Computed values

the gas-phase oxygen transfer Rh(acac)(cod) + N2O → RhO(acac)(cod) + N2, acac: acetylacetonate, cod: 1,5-cyclooctadiene; ωB97X-D3(BJ); entropy of reaction at 298 K and 1 bar 35.4 J/(mol K); change in zero-point energy on reaction -10.9 kJ/mol